intermetallic FeCoPt2 in I4/mmm, No. 139, double counting: fixed, kelvin: 600 by r2SCAN+DMFT at 600 K with a fixed double counting, paramagnetic => paramagnet's gap by DMFT 0.0 eV
BiRuF7 in Pnnm, no spin by r2SCAN+rVV10 => volume 12.9 Å³/atom
intermetallic Co2Rh in I4/mmm, No. 139 by DFT (r2SCAN) => volume 12.2 Å³/atom
niobium molybdenum sulfide (NbMo6S8) in R-3, No. 148 by DFT (r2SCAN) => largest atomic moment 1.19 μB, magnetisation 0.05 T, size of the spin polarisation at Fermi level 31 %, lead of parallel spins over the best other order 25 meV per magnetic atom
bismuth magnesium telluride (Bi2Mg10Te7) in C2, No. 5 by hybrid DFT (HSE06) => calculated least direct gap 2.21 eV
chromium titanium oxide (CrTiO4) in I41md, No. 109 by r2SCAN+U => shear modulus 115 GPa, Young's modulus 297 GPa
strontium yttrium oxide (Sr2Y2O5) in Cmcm, No. 63 by DFT (r2SCAN) => formation energy -3.44 eV/atom
Y3NiHfN5 in P-1 by DFT (r2SCAN) => density 7.53 g/cm³, energy above competing phases -4 meV/atom, cohesive energy 6.36 eV/atom
intermetallic Mg2NiSn in F-43m, No. 216 by r2SCAN+rVV10 => volume 17.1 Å³/atom
Mg3NTe2 in Pmm2, No. 25 by r2SCAN+rVV10 => density 3.89 g/cm³, energy above competing phases 75 meV/atom, cohesive energy 3.42 eV/atom
Ba2Mn3Sb2O2 in I4/mmm, No. 139 by PBEsol+DMFT at 600 K with a fixed double counting, paramagnetic => paramagnet's gap by DMFT 0.0 eV, largest instantaneous local moment along one axis by DMFT 4.72 μB, paramagnet's largest lasting local moment along one axis by DMFT 4.69 μB
zirconium tantalum oxide (ZrTa2O7) in P21/c, No. 14 by r2SCAN+rVV10 => formation energy -3.31 eV/atom
NbVS4 in Pmma by r2SCAN+rVV10 => barrier to sliding 2.02 meV/Å², barrier to sliding, at the harder gap if there are two 2.02 meV/Å²
sodium gallium telluride (Na2Ga2Te3) in R32, No. 155 by r2SCANh => calculated least direct gap 2.25 eV, calculated band gap with spin-orbit coupling 2.06 eV, density 4.44 g/cm³, energy above competing phases 29 meV/atom
barium hafnium iridium oxide (Ba2HfIrO6) in P-3m1, No. 164 by DFT (r2SCAN) => net magnetic moment 0.10 μB/atom
rubidium thorium iridium oxide (Rb2ThIrO6) in P63mc, No. 186 by DFT (r2SCAN) (remark: the magnetic order is undecided) => net magnetic moment 0.00 μB/atom
niobium nitride (Nb5N2) in R-3m, No. 166 by DFT (r2SCAN) => net magnetic moment 0.00 μB/atom
chromium molybdenum oxide (Cr2MoO6) in Pbcn, No. 60 by r2SCAN+U => density 5.28 g/cm³, energy above competing phases 56 meV/atom
Ba2CuHgO4 in P4/mmm, (110) surface by DFT (r2SCAN) => ionization energy 4.20 eV
SrSn2Sb2As4 in P-3m1, No. 164 by DFT (r2SCAN) => net magnetic moment 0.00 μB/atom
copper vanadium oxide (CuVO2) in C2/m, No. 12 by r2SCAN+U => formation energy -1.81 eV/atom
cesium tin telluride (Cs4SnTe4) in P-43m, No. 215, (100)-oriented surface by r2SCAN+rVV10 => surface energy 0.11 J/m2
Ti2VSiP5 in P21/c, No. 14 by r2SCAN+rVV10 => net magnetic moment 0.00 μB/atom
magnesium aluminum selenide (Mg2Al2Se5) in P-3m1, No. 164 by r2SCAN+rVV10 => bulk modulus 40 GPa